First-principles data

- MgCdS2 in Pna21, #33, (100)-oriented surface, slab thickness = 10.6 Å: MS-PBEl calculated bandgap 2.79 eV
- MoSiC2 in R3m, #160, (11-20)-oriented surface, slab thickness = 6.2 Å: r2SCAN nearest-neighbor distance averaged over all atoms 1.872 Å, film thickness (nucleus to nucleus) 4.837 Å, shortest interatomic distance 1.799 Å
- BiAlO3 in Pnma, #62, (100)-oriented surface, slab thickness = 5.4 Å: r2SCAN specific surface energy 0.66 J/m2
- BaSr2Cu in R-3m, #166, (11-20)-oriented surface, slab thickness = 8.7 Å: MS1 density of states within about 0.2 eV of the Fermi energy 1.374 states/eV per atom
- HfMoFe4 in F-43m: PBEsol density of states within about 0.4 eV of the Fermi energy 1.398 states/eV per atom, degree of spin polarisation around E_F -2.01 %, maximum spin magnetic moment on a single atom 1.170 Bohr magnetons
- NiAs-type MgTe in P63/mmc, #194, (11-20)-oriented surface, slab thickness = 8.4 Å: LDA E_vac − E_VBM 5.97 eV
- NbAu2 in P6/mmm, #191, Pb dopant on a Nb site (Pb(Nb)), 1 out of 9: r2SCAN+rVV10 density of states within about 0.4 eV of the Fermi energy 0.443 states/eV per atom
- A15 Mo3Sn in Pm-3n, #223, Lu dopant on a Sn site (Lu(Sn)), 1 out of 8: MACE-MPA-0 (machine-learned potential) ΔE_sub 1.12 eV
- Sc5Bi4Se, (001)-oriented film, thickness ≈ 15 Å, indices referred to the ordered cell, In substituted for the outermost Bi: HSE06 density of states within about 0.2 eV of the Fermi energy 0.394 states/eV per atom
- AuSn3Sb in P21/c, #14, (010)-oriented surface, slab thickness = 6.7 Å: rev-vdW-DF2 calculated bandgap 0.00 eV
- delafossite PdCoO2, Fe dopant on a Pd site (Fe(Pd)), 1 out of 7: PBEsol density of states within about 0.4 eV of the Fermi energy 0.382 states/eV per atom, degree of spin polarisation around E_F -18.51 %, cell spin magnetic moment 3.297 Bohr magnetons, maximum spin magnetic moment on a single atom 2.883 Bohr magnetons
- Cd5S2SeTe2 in Cm, #8, (010)-oriented surface, slab thickness = 8.7 Å: MS1 calculated E_g^dir 1.757 eV
- SnGe in P63mc, #186, (10-10)-oriented surface, H-passivated thin film, t = 15.0 Å: HSE12s (remark: doubtful: this k-mesh is coarse for a metal) electron affinity 3.83 eV
- Mg2CrMn3S8 in R-3m, #166: r2SCAN-L density of states within about 0.4 eV of the Fermi energy 0.374 states/eV per atom, degree of spin polarisation around E_F 97.23 %, maximum spin magnetic moment on a single atom 3.851 Bohr magnetons
- Co5Pd in P-3m1, #164: LDA (remark: doubtful: it includes the strain energy of another functional's geometry) formation energy per atom 0.11 eV atom⁻¹
- KCdBiCl6 in P312, #149, (11-20)-oriented surface, slab thickness = 13.8 Å: PBEsol E_vac − E_VBM 7.17 eV
- Ag2Cu7 in C2/m, #12, (100)-oriented surface, slab thickness = 10.4 Å: PBEsol work function Φ 4.58 eV
- Sb2SnTe4 in R-3m, Re dopant on a Sn site, 1 out of 4: PBEsol (remark: doubtful: it includes the strain energy of another functional's geometry) ΔE_sub 3.17 eV
- La2BiSbTe2 in P-4m2, #115, neutral Bi antisite on the La site (Bi(La)), cell size N_atoms = 24: LDA calculated occupied-unoccupied gap 0.000 eV
- Pd3AuZn in C2/c, (001) surface, 9.0 Å film: SG4 work function Φ 5.00 eV
- Mg3BN3 in P63/mmc, Pt substituting for Mg (3-fold site), 1 in 24: MACE-MPA-0 (machine-learned potential) ΔE_sub 3.09 eV
- Ba2IrZnN in P4/mmm, #123, Cu dopant on a Zn site (Cu(Zn)), 16.7% Cu-doped: LDA density of states within about 0.4 eV of the Fermi energy 0.509 states/eV per atom
- Ti3PtSi4 in Pm, #6: PBEsol density of states within about 0.4 eV of the Fermi energy 0.619 states/eV per atom
- SrCa2Te3 in P-3m1, #164, Se dopant on a Te site (Se(Te)) (next to 3 Ca and 3 Sr), 1 out of 12: DD-r2SCANH calculated largest energy gap near the Fermi level 2.925 eV, calculated occupied-unoccupied gap 2.925 eV